Simulation summary

According to r2SCAN+rVV10, Ga adatom on free-standing O-doped 1H-MoSe2 monolayer (one upper-face Se replaced by O) (remark: not checked against measurements) has a barrier to pass through the sheet from where it lands (from above) of 3.62 eV and a barrier to pass through the sheet from where it lands (from below) of 3.06 eV.
At the RPBE on r2SCAN+rVV10 geometries level, one Hf atom on free-standing monolayer 1H-MoSe2 with O in place of one Se of the upper face (remark: not checked against measurements; from below, a trap on the path costs more to leave; the highest hop lies on one face, not in the crossing; leaving the opening costs more) shows a barrier to pass through the sheet from where it lands (from above) of 1.58 eV.